With vdW-DF3-opt1, we obtain for Hf2TaNbC4 [Pmm2] a formation energy from the elements of -0.9 eV per atom.
With PBEsol, we obtain for Ba2MgTe2Cl2 [I4/mmm] a computed minimum direct band gap of 1.874 eV.
With PET-OMat-S (machine-learned potential), we obtain for tetragonal ZnBe2Se2Te [I-4m2] (remark: without LO-TO splitting) a highest phonon wavenumber at q = 0 (without LO–TO splitting) of 534 cm^-1.
With HSE06, we obtain for hexagonal LaTeF [P-6m2] a computed minimum direct band gap of 1.401 eV.